Computed values

| Crystal | Case | Theory | Remark | Isotropic ¹⁷O hyperfine constant a_iso [MHz] | Principal value of A(¹⁷O) with the smallest magnitude [MHz] | ¹⁷O hyperfine coupling Ayy (intermediate-magnitude principal value) [MHz] | Principal ¹⁷O HFCC (largest in magnitude) [MHz] |
|---|---|---|---|---|---|---|---|
| amorphous InGaZnO4 of low density (5.24 g/cm³) | O atom (neighbours In at 2.11 Å (which has 4 O), In at 2.14 Å (4 O), In at 2.20 Å (5 O), In at 2.32 Å (6 O); 3.58 Å from the defect) at an O vacancy holding one H (charge 0; as H on metal; the missing O was bonded to 2 In and 1 Zn; nearest metals In at 1.8 Å, In at 1.9 Å, Zn at 2.2 Å, Zn at 2.5 Å and In at 3.5 Å) | LAK on r2SCAN geometries | not checked against measurements; a learned potential made the glass; this form is never the stable one in HSE06 | -38.9 | -31.0 | -31.1 | -54.6 |